Zr3GeO8 in I-42m, Co substituting for Ge, 1 in 4
functional: r2SCANh
calculated widest gap near the Fermi level: 2.034 eV
calculated gap between filled and empty levels: 2.034 eV
net spin moment of the cell: 5 μB
largest spin moment on one atom: 3.245 μB

Sr2Mn2SnO8 in C2/m
functional: HSE
calculated band gap: 3.26 eV

Li₂TlAsSe₂S₂ in Fmm2
functional: r²SCAN
mean electron mass: 1.59 m_e

AlB2-type manganese diboride, Mg substitutional on Mn, 1 of 8 replaced
functional: r²SCAN
density of states within about 0.4 eV of the Fermi level: 0.173 states/eV per atom
spin polarisation near the Fermi level: -8.79 %
net spin moment of the cell: 4.401 μB
largest spin moment on one atom: 3.306 μB